r2SCAN+rVV10 predicts that the (11-20) surface plane of Zr<sub>2</sub>AlN [R-3m] (8.0-Å-thick slab) has a γ<sub>surf</sub> of 2.1 J m⁻². DFT-r2SCAN gives the (100) surface plane of ordered Ga<sub>0.8</sub>Al<sub>0.2</sub>Sb [I-4m2] (8.7-Å-thick slab) a γ<sub>surf</sub> of 0.6 J m⁻². mBEEF predicts that the (110) surface plane of NiAu<sub>4</sub> [I4/m] (8.9-Å-thick slab) (remark: doubtful: it includes the strain energy of another functional's geometry) has a γ<sub>surf</sub> of 1.1 J m⁻². DFT-r2SCAN predicts that the (10-11) surface plane of Sr<sub>6</sub>Pt<sub>2</sub>Au [P-31m] (9.5-Å-thick slab) has a γ<sub>surf</sub> of 0.5 J m⁻². r2SCAN+rVV10 gives the (110) surface plane of Hf<sub>2</sub>TaNi [P4/mmm] (6.6-Å-thick slab) a γ<sub>surf</sub> of 2.3 J m⁻². PET-OMAD-S (machine-learned potential) gives the (11-20) surface plane of CsCdBiBr<sub>6</sub> [P312] (10.9-Å-thick slab) a γ<sub>surf</sub> of 0.1 J m⁻². DFT-r2SCAN predicts that the (10-10) surface plane of IrZnGa [P-62m] (20.5-Å-thick slab) has a γ<sub>surf</sub> of 1.5 J m⁻². BEEF-vdW predicts that the (100) surface plane of Zr<sub>8</sub>Au [I4/mmm] (14.3-Å-thick slab) (remark: doubtful: it includes the strain energy of another functional's geometry) has a γ<sub>surf</sub> of 1.9 J m⁻². GAM predicts that the (101) surface plane of Mg<sub>4</sub>ScZn<sub>5</sub> [P4/mmm] (12.8-Å-thick slab) (remark: doubtful: it includes the strain energy of another functional's geometry) has a γ<sub>surf</sub> of 1.3 J m⁻². HISS gives the (001) surface plane of PtCu<sub>6</sub> [I4/mmm] (11.4-Å-thick slab) (remark: doubtful: it includes the strain energy of another functional's geometry) a γ<sub>surf</sub> of 1.4 J m⁻². DFT-PBEsol predicts that the (11-20) surface of LaPdGaAl [R3m] (6.4 Å film) has a γ<sub>surf</sub> of 1.3 J m⁻². BLYP predicts that the (110) surface plane of NbRhCuIn [F-43m] (8.9-Å-thick slab) (remark: doubtful: it includes the strain energy of another functional's geometry) has a γ<sub>surf</sub> of 1.1 J m⁻². DFT-HSE06 predicts that the (100) surface plane of WMo<sub>2</sub>O<sub>6</sub> [P4<sub>2</sub>/mnm] (9.8-Å-thick slab) (remark: doubtful: it includes the strain energy of another functional's geometry) has a γ<sub>surf</sub> of 1.3 J m⁻². HISS predicts that the (010) surface plane of Ca<sub>3</sub>Ga<sub>2</sub>Ge<sub>4</sub> [C2/m] (4.1-Å-thick slab) (remark: doubtful: it includes the strain energy of another functional's geometry) has a γ<sub>surf</sub> of 0.9 J m⁻². DFT-PBEsol predicts that the (10-11) surface plane of Ni<sub>3</sub>In<sub>2</sub> [P6<sub>3</sub>/mmc] (8.5-Å-thick slab) has a γ<sub>surf</sub> of 1.4 J m⁻². DFT-HSE06 gives the (100) surface of TiSiNbGe3 [C2] (8.6 Å film) (remark: doubtful: it includes the strain energy of another functional's geometry) a γ<sub>surf</sub> of 1.7 J m⁻². DFT-r2SCAN gives DyNi2Si2(100) surface [I4/mmm] (t_film = 3.9 Å) (remark: doubtful: the cell isn't fully relaxed) a γ<sub>surf</sub> of 1.8 J m⁻². DFT (LDA) gives the (110) surface plane of monoclinic aluminium niobate [C2/m] (7.2-Å-thick slab) (remark: doubtful: it includes the strain energy of another functional's geometry) a γ<sub>surf</sub> of 1.1 J m⁻². DFT (LDA) predicts that the (110) surface plane of Sn<sub>3</sub>Te [P4/mmm] (9.2-Å-thick slab) (remark: doubtful: it includes the strain energy of another functional's geometry) has a γ<sub>surf</sub> of 0.4 J m⁻². HISS gives the (001) surface of FeBi2F8 [C2/m] (8.8 Å film) (remark: doubtful: it includes the strain energy of another functional's geometry) a γ<sub>surf</sub> of 0.3 J m⁻². DFT-r2SCAN gives the (100) surface plane of Ti<sub>2</sub>Pt<sub>3</sub>Zn [C2/m] (4.1-Å-thick slab) a γ<sub>surf</sub> of 1.9 J m⁻². DFT-HSE06 gives the (100) surface plane of Pb<sub>3</sub>Sn<sub>2</sub>SSe<sub>4</sub> [I4/mmm] (6.4-Å-thick slab) (remark: doubtful: it includes the strain energy of another functional's geometry) a γ<sub>surf</sub> of 0.5 J m⁻². DFT-PBEsol gives the (110) surface of Mg5Rh4Pd [P4/mmm] (8.8 Å film) a γ<sub>surf</sub> of 1.6 J m⁻². HISS+SOC predicts that the (110) surface plane of Zr<sub>2</sub>Pd<sub>2</sub>AlSb [I-42d] (8.8-Å-thick slab) (remark: doubtful: it includes the strain energy of another functional's geometry) has a γ<sub>surf</sub> of 1.9 J m⁻². DFT-HSE06 gives the (001) surface of MgAg3ZnGa [P21/m] (8.9 Å film) (remark: doubtful: it includes the strain energy of another functional's geometry) a γ<sub>surf</sub> of 0.6 J m⁻². DFT-r2SCAN predicts that the (11-20) surface plane of Si<sub>4</sub>C [R-3m] (7.0-Å-thick slab) has a γ<sub>surf</sub> of 1.1 J m⁻². DFT-HSE06 predicts that the (111) surface plane of L12-ordered AgCu<sub>3</sub> (6.4-Å-thick slab) (remark: doubtful: it includes the strain energy of another functional's geometry) has a γ<sub>surf</sub> of 1.1 J m⁻². DFT-r2SCAN predicts that the (10-10) surface of LuCuAl [P-62m] (18.1 Å film) has a γ<sub>surf</sub> of 1.7 J m⁻². DFT-PBEsol gives the (11-20) surface plane of Cu<sub>3</sub>Al<sub>4</sub> [R-3m] (7.0-Å-thick slab) a γ<sub>surf</sub> of 1.3 J m⁻². DFT-PBEsol gives the (101) surface plane of Mg<sub>3</sub>AuAg<sub>2</sub> [P4/mmm] (9.3-Å-thick slab) a γ<sub>surf</sub> of 1.2 J m⁻². DFT-r2SCAN predicts that the (11-20) surface of Na4AgI5 [R-3m] (4.5 Å film) has a γ<sub>surf</sub> of 0.2 J m⁻². DFT-PBEsol predicts that the (110) surface plane of ordered TiIn<sub>0.5</sub>Al<sub>0.5</sub> [P4/mmm] (6.1-Å-thick slab) has a γ<sub>surf</sub> of 1.6 J m⁻².